{"compound": "ordered K1.5Na0.5Se", "space_group": "P-4m2", "method": "PBE", "static dielectric constant": 9.8}
{"compound": "Ge5SSeTe3", "space_group": "Cm", "system": "(010) surface, 6.2 Å film", "method": "LDA", "ionization energy [eV]": 5.18}
{"compound": "Pb6SeTe5", "space_group": "P-3m1", "system": "Sb substituting for Pb (site 3 of 3), 1 in 18", "method": "AM05", "remark": "doubtful: it includes the strain energy of another functional's geometry", "substitution energy [eV]": 1.35}
{"compound": "AlTi2N", "space_group": "Cmcm", "system": "at a (10-10) biaxial strain of -0.5%, indices referred to the ordered structure's axes", "method": "r2SCAN+rVV10", "density of states within about 0.4 eV of the Fermi level [states/eV per atom]": 0.420}
{"compound": "Ga3InN3As", "space_group": "Cm", "method": "PBEsol", "volume [Å³/atom]": 16.5}
{"compound": "ordered Lu3Ta0.5Nb0.5O7", "space_group": "C2/m", "method": "MACE-MPA-0 (machine-learned potential)", "highest zone-centre vibration of the computed cell [cm⁻¹]": 934.1}
{"compound": "ordered In0.75Ga0.25P", "space_group": "R3m", "method": "PBEsol", "formation energy [eV/atom]": -0.23}
{"compound": "3R-WS2", "system": "2D form, number of layers: 3", "method": "PBE+D3(BJ)", "remark": "doubtful", "electron affinity [eV]": 3.85}